DFT results

alpha-quartz SiO2, B_i center, charge +2, spin 1/2, about C1 symmetry, nucleus: O with 1 B at 1.54 Å and 2 Si at 1.71 to 1.76 Å, 1.54 Å from the atom with the most spin
functional: HSE06
remark: this charge is never the stable one
¹⁷O principal hyperfine coupling constant (smallest in magnitude): -25.1 MHz
¹⁷O principal hyperfine coupling constant (middle by magnitude): -26.3 MHz
largest-magnitude principal value of the ¹⁷O hyperfine tensor: -43.9 MHz
core correction A_1c to the ¹⁷O Fermi-contact hyperfine coupling: 3.33 MHz

sinoite (Si2N2O), O_N center, charge -2, spin 1/2, about C1 symmetry, nucleus: O with 2 Si at 1.61 to 1.71 Å, 3.65 Å from the atom with the most spin
functional: HSE06
remark: this charge is never the stable one
¹⁷O principal hyperfine coupling constant (smallest in magnitude): -46.8 MHz
¹⁷O principal hyperfine coupling constant (middle by magnitude): -47.1 MHz
largest-magnitude principal value of the ¹⁷O hyperfine tensor: -54.7 MHz
core correction A_1c to the ¹⁷O Fermi-contact hyperfine coupling: 0.88 MHz